Calculated properties

anisotropic Eliashberg theory in r²SCAN run on CuLaPtSn2 (space group P21/m, No. 11) finished: superconducting temperature by anisotropic Eliashberg theory in r2SCAN = 0.5 K
anisotropic Eliashberg theory in r²SCAN run on CSnZr2 MAX phase finished: superconducting temperature by anisotropic Eliashberg theory in r2SCAN = 0.2 K
anisotropic Eliashberg theory in r²SCAN run on V3W5 (space group P4/mmm) finished: superconducting temperature by anisotropic Eliashberg theory in r2SCAN = 0.0 K
anisotropic Eliashberg theory in r²SCAN run on BaNb7O9 (space group P4/mmm, No. 123) finished: superconducting temperature by anisotropic Eliashberg theory in r2SCAN = 0.1 K
anisotropic Eliashberg theory in r²SCAN run on Ti4GeN2 (space group Cmcm) finished: superconducting temperature by anisotropic Eliashberg theory in r2SCAN = 0.1 K
anisotropic Eliashberg theory in r²SCAN run on ordered Hf0.8Ti0.2C (space group R-3m, No. 166) finished: superconducting temperature by anisotropic Eliashberg theory in r2SCAN = 0.0 K
anisotropic Eliashberg theory in r²SCAN run on C3Hf4N (space group R-3m, No. 166) finished: superconducting temperature by anisotropic Eliashberg theory in r2SCAN = 0.0 K